Crystal	Space group	Case	Method	Remark	Result
bare W(110)	-	reaction MoCl5 → MoCl4* + Cl* at a full inhibitor layer of 1,2,4-triazole (bound by triazole → C2H3N3*; 2.7 per nm²), less one molecule per cell,, 1.48 nm² cell, gas at 10 Pa	transition-state theory on optB88-vdW//r2SCAN+rVV10	not checked against measurements; with estimated vibrations	Arrhenius activation energy for reaction from the adsorbed state (400 °C) 0.24 eV; log10(k/s⁻¹) from the adsorbed state at 400 °C 11.4; log10 of the backward rate constant (s⁻¹) at 400 °C 11.9; log10 of the site-normalised forward rate (s⁻¹) at 400 °C, reverse step neglected 4.1
gaseous InH(OH)2	-	name: hydridodihydroxoindium	ωB97M-V//ωB97X-D3(BJ)	not checked against measurements	vertical ionization energy 10.92 eV; adiabatic ionization energy (rearranged cation) 7.46 eV; EA (adiabatic) 0.83 eV; vertical photodetachment energy of the anion 1.82 eV
Σ41 (910)[001] symmetric tilt grain boundary in fcc Ir	-	-	LAK + Landauer transport	the same calculation in r2SCAN missed its lab check	resistance-area product 0.401 fΩ m²; mean reflection coefficient for electrons 44.5 %; G/A (Landauer) 1.110 ×10¹⁵ S/m²
IrAl	Pm3̄m	oxygen trapped by the aluminum vacancy, O next to 4 Al and 1 Ir, one Ir atom moved from its own site to a site of Al, including the vacancy's formation, O taken from H2O with release of H2, removed Al referred to the pure element	r2SCAN+rVV10 on rescaled r2SCAN geometries	not checked against measurements; the real crystal is probably full of vacancies, unlike this ideal one	solution energy E_sol excluding zero-point energy 4.38 eV; solution energy with zero-point vibrational energy (ZPVE) evaluated at the r2SCAN level 4.15 eV